Simulation summary

Sr2Rh5Ge4 [Fmmm], neutral germanium antisite on the rhodium site (GeRh) (site 3 of 3), relative to the pure elements, supercell of 33 atoms
functional: r²SCAN
defect formation energy: 2.39 eV

Ba6RhSb2 [P31m], neutral Rh interstitial, 27-atom cell, from the pure elements
functional: SOGGA
remark: doubtful: it includes the strain energy of another functional's geometry
defect formation energy: -0.43 eV

HfPtPd2Te8 [P3m1], neutral palladium self-interstitial (Pd_i), relative to the pure elements, supercell of 36 atoms
functional: GGA-PBEsol
defect formation energy: -0.40 eV

Zn3Al2Sn3N8 [Pm], neutral missing nitrogen atom (VN) (site 3 of 8), relative to the pure elements, supercell of 32 atoms
functional: LDA
remark: doubtful: it includes the strain energy of another functional's geometry
defect formation energy: 2.88 eV

MgZrGe2O7 [C2], neutral interstitial hydrogen (H_i), relative to the pure elements, supercell of 33 atoms
functional: GGA-PBEsol
defect formation energy: 2.32 eV

Nb5Mo7Pt2Al2 [Pm], neutral Mo-on-Al antisite (next to 7 Mo and 5 Nb), 32-atom cell, from the pure elements
functional: r²SCAN
defect formation energy: 1.00 eV

ordered Hf3In0.75Ga0.25 [P4/mmm], neutral missing hafnium atom (VHf) (site 2 of 5), relative to the pure elements, supercell of 32 atoms
functional: PET-MAD-S 1.6 (machine-learned potential)
defect formation energy: 1.53 eV

Tl2TiFCl4 [P4/mmm], neutral missing chlorine atom (VCl), relative to the pure elements, supercell of 32 atoms
functional: HSE
remark: doubtful: it includes the strain energy of another functional's geometry
defect formation energy: 3.37 eV

Sc2SiO5 [I41/amd], neutral missing scandium atom (VSc), relative to the pure elements, supercell of 32 atoms
functional: BEEF-vdW
remark: doubtful: it includes the strain energy of another functional's geometry
defect formation energy: 12.56 eV

Ti5Te4 [I4/m], neutral missing tellurium atom (VTe), 27-atom cell, Ti-rich growth conditions
functional: LDA
remark: doubtful: it includes the strain energy of another functional's geometry
defect formation energy: 2.54 eV

YPd6Sb4 [P-6m2], neutral missing antimony atom (VSb) (6-fold site), relative to the pure elements, supercell of 33 atoms
functional: PET-MAD-S 1.6 (machine-learned potential)
defect formation energy: 1.33 eV

IrPt2Al3 [I4/mmm], neutral iridium antisite on the platinum site (IrPt) (next to 8 Al and 4 Ir), relative to the pure elements, supercell of 24 atoms
functional: OFR2
remark: doubtful: it includes the strain energy of another functional's geometry
defect formation energy: 0.04 eV

Y2H2BrI3 [P3m1], neutral missing hydrogen atom (VH) (site 1 of 2), relative to the pure elements, supercell of 32 atoms
functional: rev-vdW-DF2
defect formation energy: 1.11 eV

ZnTe [P-3m1], neutral Te vacancy, 36-atom cell, Zn-rich
functional: MACE-MPA-0+D3(BJ) (machine-learned potential)
defect formation energy: 1.71 eV

MgZn5S5Se [Cm], neutral Mg-on-Zn antisite (site 3 of 5), 36-atom cell, from the pure elements
functional: GGA-PBEsol
defect formation energy: -1.08 eV

Ru2CoNi2Al3 [R3m], neutral Co vacancy, 32-atom cell, from the pure elements
functional: HSE
remark: doubtful: it includes the strain energy of another functional's geometry
defect formation energy: 1.73 eV

ZnO [R3m], neutral missing oxygen atom (VO) (site 1 of 3), 24-atom cell, O-rich growth conditions
functional: MACE-MPA-0+D3(BJ) (machine-learned potential)
defect formation energy: 4.44 eV

Ba5SbP2 [Fmmm], neutral missing antimony atom (VSb), relative to the pure elements, supercell of 32 atoms
functional: GGA-PBEsol
defect formation energy: 3.54 eV

MoCoNi2 [I4/mmm], neutral cobalt antisite on the nickel site (CoNi), relative to the pure elements, supercell of 36 atoms
functional: r²SCAN
defect formation energy: 0.46 eV

Ta2Pt9Ag [P4/mmm], neutral missing tantalum atom (VTa), relative to the pure elements, supercell of 24 atoms
functional: SCAN+rVV10
remark: doubtful: it includes the strain energy of another functional's geometry
defect formation energy: 4.32 eV

LiAlSi2O6 [C222], neutral missing oxygen atom (VO) (2-fold site), relative to the pure elements, supercell of 40 atoms
functional: r2SCAN+D3(BJ)-ATM
defect formation energy: 6.15 eV

Mo2S2SeTe [P-6m2], neutral missing selenium atom (VSe), relative to the pure elements, supercell of 36 atoms
functional: r2SCAN+rVV10
defect formation energy: 3.17 eV

LaPdTl [P31m], neutral lanthanum antisite on the palladium site (LaPd) (9-fold site), relative to the pure elements, supercell of 27 atoms
functional: r²SCAN
defect formation energy: 3.03 eV

CaPdPtGe2 [I-4m2], neutral missing platinum atom (VPt), relative to the pure elements, supercell of 25 atoms
functional: GGA-PBEsol
defect formation energy: 1.37 eV

YPdGa2Al4 [P4/mmm], neutral gallium self-interstitial (Ga_i), relative to the pure elements, supercell of 32 atoms
functional: MACE-MPA-0 (machine-learned potential)
defect formation energy: 1.29 eV

Cd4Zn3S6Se [R3m], neutral Cd interstitial, 42-atom cell, from the pure elements
functional: HSE
defect formation energy: 2.60 eV

Sc4ZnS2 [Cmcm], neutral missing zinc atom (VZn), relative to the pure elements, supercell of 28 atoms
functional: GGA-PBEsol
remark: doubtful: it relaxed to a cell whose proportions differ from the given one's by over 8%
defect formation energy: 1.56 eV

YIn3Te4 [R-3m], neutral indium self-interstitial (In_i), relative to the pure elements, supercell of 32 atoms
functional: SevenNet-0 (machine-learned potential)
defect formation energy: 0.56 eV

Hf4TiS10 [P-3m1], neutral S vacancy (site 1 of 5), 45-atom cell, from the pure elements
functional: MACE-MPA-0+D3(BJ) (machine-learned potential)
defect formation energy: 3.58 eV

Zr5Pb3 [P63/mcm], neutral interstitial hydrogen (H_i), 32-atom cell, Pb-rich growth conditions
functional: GGA-PBEsol
defect formation energy: -0.46 eV

Cd6Se5Te [Pmm2], neutral tellurium self-interstitial (Te_i), relative to the pure elements, supercell of 24 atoms
functional: SevenNet-l3i5 (machine-learned potential)
defect formation energy: 1.53 eV

Si3C2Ge [Pmn21], neutral C interstitial, 24-atom cell, from the pure elements
functional: GGA-PBEsol
defect formation energy: 1.72 eV